First-principles data

Within r2SCAN+D3(BJ)+SOC, Hf2Se3Te3Ti (No. 156) is found to have a DOS near E_F (about ±0.2 eV) of 0.234 states/eV per atom.